Calculated properties

Formula  Symmetry  System  Theory  Calculated bandgap energy [eV]
ZrTiN2  R-3m, rhombohedral  (10-10) face, 3.6 Å thick layer  PBE  0.0